With rev-vdW-DF2, we obtain for the reaction Hf(N(CH3)2)2(NH3)(Cp)* → Hf(HN(CH3)2)(N(CH3)2)(NH2)(Cp)* on Hf/N-terminated HfN(100) (remark: a much lower path may exist; further bonds break past the saddle) a dTS(N-H), breaking bond of 1.19 Å, a N-H bond length in the transition state (forming bond) of 1.45 Å, a magnitude of the imaginary vibrational wavenumber at the saddle point, slab kept rigid of 693 1/cm, a net Bader charge of the adsorbate at the transition state of -0.71 e and a ZPE correction to the forward barrier of -0.12 eV.